Calculated properties

Crystal; Space group; Functional; Remark; top zone-centre optical mode [cm^-1]
SrRh4P3; #123; PBEsol; without LO-TO splitting; 404